amorphous In-Ga-Zn oxide (In:Ga:Zn = 2:2:1), Zn atom (neighbours O at 1.93, 1.96, 1.99 and 2.08 Å; nearest metal Ga at 2.87 Å; 2.43 Å from the defect) at interstitial H (charge +1; as a hydroxyl; nearest metals Zn at 2.4 Å, In at 2.6 Å, In at 2.7 Å, Zn at 2.8 Å and Ga at 2.9 Å) / DFT (r2SCAN) (remark: such values missed their lab check; a learned potential made the glass) / ⁶⁷Zn NMR quadrupolar coupling parameter C_Q 19.2 MHz / quadrupolar asymmetry 0.63
Gd-doped polar orthorhombic Hf₀.₅Zr₀.₅O₂ (Pca2₁) with Gd on 6.25% of cation sites and charge-compensating vacancies on 1.56% of O sites, one Hf₁₅Zr₁₅Gd₂O₆₃ quasi-random supercell as a single-domain (111) film, equibiaxial strain of +3%, Voigt axes set with 1 on the long axis and 3 on the polarization vector counted from the fluorite structure / DFT (r2SCAN) (remark: not checked against measurements; the polar phase is strongly distorted) / C44 69 GPa / C55 5 GPa / C66 58 GPa
diamond cubic Si (Fd-3m), In on Si's site next to interstitial O, charge 0, spin 1/2, about Cs symmetry, nucleus: Si with 4 Si at 2.35 to 2.37 Å, 3.73 Å from the atom with the most spin, mean of 2 alike / hybrid DFT (HSE06) (remark: the isotropic part lacks core polarization) / ²⁹Si isotropic hyperfine coupling constant -18.9 MHz / silicon-29 dipolar hyperfine coupling constant (A∥ − A_iso)/2 -4.31 MHz
the gas-phase dissociative ionization e⁻ + TaCl(NMe2) → Ta(NMe2)⁺ + Cl + 2 e⁻ / ωB97M-V//ωB97X-D3(BJ) (remark: not checked against measurements; a ground state's spin is unsure; spin-contaminated) / Eth (thermochemical, 0 K) 11.72 eV
OSiO(ads) → SiO(ads) + O(ads) on the Ir(111) surface / harmonic transition-state theory on r2SCAN+rVV10//rev-vdW-DF2 (remark: the same calculation in rev-vdW-DF2 missed its lab check on barriers) / base-10 logarithm of the forward reaction rate constant in s⁻¹ at 200 °C 1.6 / base-10 logarithm of the forward reaction rate constant in s⁻¹ at 300 °C 3.7 / base-10 logarithm of the forward reaction rate constant in s⁻¹ at 400 °C 5.2 / log10 of the reverse rate constant in s⁻¹ at 300 °C, per site at unit coverages 5.7
electron-attachment-induced fragmentation of vapor-phase SbCl₂I into SbCl₂⁻ and neutral I / r2SCAN-D4//ωB97X-D3(BJ) (remark: not checked against measurements; a ground state's spin is unsure) / Eth (thermochemical, 0 K) 0.43 eV
HfO₂, tetragonal, S.G. P42/nmc, 18.8% of cation sites occupied by Ce, zero external stress, random alloy modelled by one Hf₂₆Ce₆O₆₄ SQS / DFT (r2SCAN) (remark: the tetragonal cell is distorted, and is tetragonal only on average) / shortest pseudocubic lattice parameter 5.158 Å / intermediate pseudocubic lattice parameter 5.159 Å / max(apc, bpc, cpc) 5.226 Å
m-ZrO₂, Zrᵢ, charge +3, spin 1/2, about C1 symmetry, nucleus: O with 3 Zr at 2.01 to 2.10 Å, 4.0 Å from the atom with the most spin / DD-PBE0 on HSE06 geometries / ¹⁷O isotropic hyperfine coupling constant -0.88 MHz / axial component of the ¹⁷O hyperfine tensor, (A∥ − A_iso)/2 -2.86 MHz / oxygen-17 quadrupole coupling constant (QCC) -1.09 MHz / net spin within the atom's Voronoi cell 0.019 electrons
rearranged form of amorphous InGaZnO4 with OH, after adsorbing 0.9 HCl per nm², removal of one surface atom as H2O(g), 1.16 nm² cell / HSE06//r2SCAN+rVV10 (remark: not checked against measurements; a rebuilt layer, which a real surface needn't reach; an upper bound; one patch of a glass that a learned potential made) / energy required for removal at the least strongly held site found, any ligands being taken from the surface 0.79 eV
clean Pt(111), 3-hexyne adsorbed, cell footprint 1.07 nm² / transition-state theory on r2SCAN+rVV10 (remark: its electronic state is in doubt) / Arrhenius E_des for intact molecular desorption at 250 °C 3.21 eV / log₁₀ of the Arrhenius prefactor for desorption of the intact molecule, in s⁻¹, at 250 °C 18.9 / base-10 logarithm of the rate constant for desorption of the intact molecule in s⁻¹ at 150 °C -19.3 / base-10 logarithm of the rate constant for desorption of the intact molecule in s⁻¹ at 250 °C -12.0 / base-10 logarithm of the rate constant for desorption of the intact molecule in s⁻¹ at 350 °C -7.1 / base-10 logarithm of the rate constant for desorption of the intact molecule in s⁻¹ at 450 °C -3.5
amorphous SiO2 with 4.1 OH per nm², reaction O-H* + O-AlCl2* → (O)2AlCl* + HCl (later ligand exchange; following O-H* + AlCl3 → O-AlCl2* + HCl; the grafted Al is bonded to one O and one OH of the surface), 1.45 nm² cell / rev-vdW-DF2//r2SCAN+rVV10 (remark: r2SCAN+rVV10 missed its lab check on barriers; one patch of a glass that a learned potential made) / Ea 1.26 eV
amorphous indium gallium zinc oxide with an atomic ratio of In:Ga:Zn = 3:1:2, O atom (bonded to 1 In and 2 Ga; 2.75 Å from the defect) at an O vacancy holding one H (charge -1; as H on metal; the missing O was bonded to 1 In, 1 Ga and 2 Zn; nearest metals Zn at 1.9 Å, Ga at 1.9 Å, Zn at 2.4 Å, In at 3.2 Å and Ga at 3.4 Å) / DFT (r2SCAN) (remark: such values missed their lab check; a learned potential made the glass; it may ionize in a larger cell; metals trap two of the electrons, and in HSE06 such forms are almost never as stable as charge +1) / ¹⁷O quadrupolar coupling constant C_Q 6.28 MHz / quadrupolar asymmetry 0.46
Ta(CH₃O)₅(NH₃) adsorbed on the N-terminated (101̄1) surface of ε-TaN / optB88-vdW//rev-vdW-DF2 (remark: the same calculation in rev-vdW-DF2 missed its lab check) / formation energy relative to Ta(s), CH₄(g), H₂O(g), NH₃(g) and H₂(g) -3.77 eV
encounter complex for gas-phase conversion of AlH(CH₃)₂ and Al(C₂H₅)₃ into AlH(C₂H₅)(CH₃) and Al(C₂H₅)₂(CH₃) by ligand exchange, spin singlet / ωB97M-V//ωB97X-D3(BJ) (remark: not checked against measurements) / ΔH_298 with respect to the isolated reactants -115.8 kJ/mol
a free-standing (001) film of 6 cation layers cut from polar orthorhombic (Pca21) HfO2, polar axis c, 1×2 cell, with 2 × (OH⁻ added on the positive face and H⁺ added on the negative face), doped with 1 Si for Hf per 52 Å² cell, dopants in the outermost cation layer at the polarization's positive face / r2SCAN+rVV10 (remark: this method missed its lab check) / Si segregation energy relative to the slab centre (negative if favourable) -1.424 eV per Si
scission of AlCl₂F* into AlCl₂* and F* on γ-TiAl(110) terminated by Al / rev-vdW-DF2 (remark: this method puts whole depositions too far uphill) / ΔrE for separately adsorbed species 0.39 eV